Simulation summary

When Pb2SeS [P-4m2] (in the unit cell of Hg2SeS) is calculated with SCAN+rVV10, the density of states within about 0.2 eV of the Fermi level is 0.236 states/eV per atom and the mean Fermi velocity is 4.657 10⁵ m/s.

We ran PBEsol on Pt2ZnGe2 [P-3m1] (at 8 GPa) and found that its density of states within about 0.2 eV of the Fermi level is 0.415 states/eV per atom, its elastic constant C11 is 188.7 GPa, its elastic constant C12 is 198.0 GPa, its elastic constant C13 is 156.5 GPa, its elastic constant C33 is 252.9 GPa and its elastic constant C44 is 39.46 GPa.

We ran HSE06 on the Ni-In-Sn compound Ni3In2Sn3 [R-3m] and found that its density of states within about 0.2 eV of the Fermi level is 0.337 states/eV per atom.

We ran MGGAC on SnGeTe3 [P-31m] (ε_biax = -3% in the (0001) plane, all other strains zero) and found that its density of states within about 0.2 eV of the Fermi level is 0.268 states/eV per atom.

We ran PBEsol on lanthanum copper zinc germanide (LaCuZnGe2) [I-4m2] (in the unit cell of SrCuZnGe2) and found that its density of states within about 0.2 eV of the Fermi level is 0.465 states/eV per atom.

When Zn4SnSe4Te [R3m] is calculated with r2SCAN+rVV10, the density of states within about 0.2 eV of the Fermi level is 0.115 states/eV per atom.

When the Ta-Pt-Ni compound TaPt4Ni4 [I4/mmm] is calculated with HSE06, the density of states within about 0.2 eV of the Fermi level is 0.288 states/eV per atom, the spin polarisation near the Fermi level is 5.54 % and the largest spin moment on one atom is 1.238 μB.

We ran r²SCAN on the Pt-Ni-Co-Al compound Pt2NiCoAl6 [P3m1] and found that its density of states within about 0.2 eV of the Fermi level is 0.337 states/eV per atom.

When the Ta-Cr-Ru compound Ta2Cr3Ru [R-3m] is calculated with SCAN, the density of states within about 0.2 eV of the Fermi level is 1.344 states/eV per atom.

We ran MS-B86bl on Al2Ga3N4P [R3m] (+2.4% axial strain along [0001] at fixed cross-section) and found that its density of states within about 0.2 eV of the Fermi level is 0.065 states/eV per atom.

We ran HSE06 on PtCu6Pb [P-6m2] (remark: doubtful: the k-mesh, or the interpolation on it, may be too coarse) and found that its density of states within about 0.2 eV of the Fermi level is 0.183 states/eV per atom.

We ran r²SCAN on the Y-Sc-Al compound Y3ScAl4 [Im-3m] and found that its density of states within about 0.2 eV of the Fermi level is 0.354 states/eV per atom.